| Crystal | Space group | System | Theory | Remark | Result |
|---|---|---|---|---|---|
| InC | Fm-3m | on the lattice of InN | SevenNet-l3i5 (machine-learned potential) | - | G_VRH 41.89 GPa; Young's modulus E in the Hill approximation 117.7 GPa; second-order elastic constant C11 237.9 GPa; second-order elastic constant C12 188.4 GPa; second-order elastic constant C44 59.61 GPa; Poisson's ratio (Voigt–Reuss–Hill average) 0.404 |
| PtRu₅ | P-6m2 | - | MACE-MPA-0 (machine-learned potential) | - | G_VRH 174.5 GPa; Young's modulus E in the Hill approximation 443.6 GPa; second-order elastic constant C11 611.0 GPa; second-order elastic constant C12 204.9 GPa; second-order elastic constant C13 179.9 GPa; second-order elastic constant C33 558.5 GPa |
| MoGeNi | I4mm | - | MACE-MPA-0 (machine-learned potential) | - | G_VRH 30.89 GPa; Young's modulus E in the Hill approximation 87.55 GPa; second-order elastic constant C11 195.3 GPa; second-order elastic constant C12 154.5 GPa; second-order elastic constant C13 169.1 GPa; second-order elastic constant C33 226.4 GPa |
| TaTi₂HfSi₈ | Pm | - | PET-OMAD-S (machine-learned potential) | - | G_VRH 91.32 GPa; Young's modulus E in the Hill approximation 225.0 GPa; Poisson's ratio (Voigt–Reuss–Hill average) 0.232; longitudinal sound velocity v_l (polycrystalline) 6.361 km s⁻¹; v_t (polycrystal) 3.759 km s⁻¹; elastic-constant Debye temperature T_D 507.8 K |
| AlScN₂ | P4/mmm | - | SevenNet-l3i5 (machine-learned potential) | - | G_VRH 139.4 GPa; Young's modulus E in the Hill approximation 344.9 GPa; second-order elastic constant C11 425.3 GPa; second-order elastic constant C12 85.47 GPa; second-order elastic constant C13 150.5 GPa; second-order elastic constant C33 342.6 GPa |
| Pt₃Nb₅Si₈ | Pm | - | PET-OMAD-S (machine-learned potential) | - | G_VRH 56.84 GPa; Young's modulus E in the Hill approximation 153.9 GPa; Poisson's ratio (Voigt–Reuss–Hill average) 0.354; longitudinal sound velocity v_l (polycrystalline) 5.339 km s⁻¹; v_t (polycrystal) 2.537 km s⁻¹; elastic-constant Debye temperature T_D 344.7 K |
| AlScYN₃ | C2/c | - | PET-MAD-S 1.6 (machine-learned potential) | - | G_VRH 128.7 GPa; Young's modulus E in the Hill approximation 312.0 GPa; highest Γ-point phonon frequency of the simulation cell 685.9 cm^-1; total energy with respect to the Imm2-ordered phase 8.645 meV atom⁻¹; Poisson's ratio (Voigt–Reuss–Hill average) 0.212; longitudinal sound velocity v_l (polycrystalline) 8.549 km s⁻¹ |
| AgRbCsAsCl₆ | F-43m | - | MACE-MPA-0 (machine-learned potential) | - | G_VRH 7.83 GPa; Young's modulus E in the Hill approximation 21.19 GPa; second-order elastic constant C11 34.13 GPa; second-order elastic constant C12 19.10 GPa; second-order elastic constant C44 8.04 GPa; Poisson's ratio (Voigt–Reuss–Hill average) 0.353 |
| ZnFeO₂ | P-6m2 | - | MACE-MPA-0 (machine-learned potential) | not the ground state | G_VRH 36.05 GPa; Young's modulus E in the Hill approximation 98.52 GPa; second-order elastic constant C11 178.7 GPa; second-order elastic constant C12 131.6 GPa; second-order elastic constant C13 79.65 GPa; second-order elastic constant C33 176.1 GPa |
| NiCdO₂ | R-3m | - | PET-OMat-S (machine-learned potential) | - | G_VRH 64.41 GPa; Young's modulus E in the Hill approximation 169.9 GPa; second-order elastic constant C11 248.1 GPa; second-order elastic constant C12 114.3 GPa; second-order elastic constant C13 107.1 GPa; second-order elastic constant C33 255.9 GPa |
| SnCSi | Cm | - | PET-OMAD-S (machine-learned potential) | - | G_VRH 36.16 GPa; Young's modulus E in the Hill approximation 97.27 GPa |
| HgCdSTe | P3m1 | - | PET-OMat-S (machine-learned potential) | - | G_VRH 8.95 GPa; Young's modulus E in the Hill approximation 24.94 GPa; second-order elastic constant C11 52.95 GPa; second-order elastic constant C12 33.65 GPa; second-order elastic constant C13 27.29 GPa; second-order elastic constant C33 71.60 GPa |
| Cd₂SeTe | P-4m2 | - | bond-order (force field) | - | G_VRH 18.79 GPa; Young's modulus E in the Hill approximation 49.28 GPa; relative total energy (P3m1 phase taken as zero) -9.21 meV atom⁻¹; Poisson's ratio (Voigt–Reuss–Hill average) 0.312; longitudinal sound velocity v_l (polycrystalline) 3.426 km s⁻¹; v_t (polycrystal) 1.792 km s⁻¹ |
| VTi₂Hf₂N₅ | R-3m | - | PET-OMAD-S (machine-learned potential) | - | G_VRH 149.9 GPa; Young's modulus E in the Hill approximation 378.0 GPa; second-order elastic constant C11 450.1 GPa; second-order elastic constant C12 149.9 GPa; second-order elastic constant C13 190.8 GPa; second-order elastic constant C33 406.8 GPa |
| Cu₃Pd₃Si₂ | Pmmm | - | SevenNet-l3i5 (machine-learned potential) | - | G_VRH 29.51 GPa; Young's modulus E in the Hill approximation 83.27 GPa |
| WTa | Pm-3m | - | PET-MAD-S 1.6 (machine-learned potential) | - | G_VRH 57.65 GPa; Young's modulus E in the Hill approximation 156.8 GPa; relative total energy (Imma phase taken as zero) 2.33 meV atom⁻¹; Poisson's ratio (Voigt–Reuss–Hill average) 0.360; longitudinal sound velocity v_l (polycrystalline) 3.828 km s⁻¹; v_t (polycrystal) 1.791 km s⁻¹ |